Computed values

reaction of MoCl4 gas with 2 HCHO gas to form solid molybdenum, 2 CO(g) and 4 HCl(g)
functional: CCSD(T) with measured sublimation enthalpies
reaction enthalpy at 298 K: -0.67 eV

originally adsorbate-free β-Si3N4(10-10) with 1.5 × 10¹⁴ N atoms/cm² each replaced by 3 Cl, removal of one surface atom as SiCl4(g), cell area 1.32 nm²
functional: r2SCAN+rVV10
remark: not checked against measurements; a rebuilt layer, which a real surface needn't reach; an upper bound
removal energy (at the easiest site found, with any ligands taken from the surface): 9.51 eV

rhombohedral YOF [R-3m], tungsten interstitial defect (W_i)
functional: HSE06
remark: a lower state may be missing; this method missed its lab check on levels
zero phonon line (electron capture at charge +3): 3.96 eV
relaxation energy (electron capture at charge +3): 0.90 eV
mean phonon energy (electron capture at charge +3): 59 meV
lower bound on the Huang Rhys factor (electron capture at charge +3): 15.2
classical barrier to nonradiative capture (electron capture at charge +3): 2.60 eV
emission peak if radiative (electron capture at charge +3): 3.06 eV

gas-phase ion-pair formation e⁻ + Hf(NMe2)2(OEt) → Hf(NMe2)(OEt)⁺ + NMe2⁻ + e⁻
functional: ωB97M-V//ωB97X-D3(BJ)
remark: not checked against measurements
thermochemical threshold energy at 0 K: 9.13 eV